DFT results

When orthorhombic YScNi2Ga10 (space group #47) is calculated with LDA, the cell length a is 4.109 angstrom, the lattice constant b is 6.555 angstrom, the c lattice constant is 8.220 angstrom, the ρ_calc is 7.114 g cm⁻³, the mean distance to the closest neighbouring atom is 2.532 angstrom and the shortest Sc nearest-neighbour distance is 2.835 angstrom.
We ran PBEsol on IrRhCo2 (space group R-3m) and found that its net spin moment is 1.0 Bohr magnetons per atom.
When an atomically thin sheet of Re2S3Se (at the lattice parameters of W2S3Se) is calculated with LDA (remark: doubtful), the E_vac − EF is 5.1 eV.
We ran CHGNet 0.3.0 (machine-learned potential) on monoclinic Ta3VO8 (space group #10) and found that its volume is 12 A^3/atom.
When monoclinic Ge2BiSb3Te8 (space group #8) (pressure: 1.5 GPa) is calculated with PBE, the volume is 30 A^3/atom.
We ran PBE on monoclinic Ba4FeNiO8 (space group #7) and found that its net spin moment is 0.4 Bohr magnetons per atom.
When monoclinic GeSi2N4 (space group #11) is calculated with PBE, the hole eff. mass (directional harmonic avg.) is 1.152 m_0.
We ran rSCAN on tetragonal TiNbN2 (space group #123) (remark: doubtful) and found that its mean Fermi speed is 7.592 10⁵ m/s.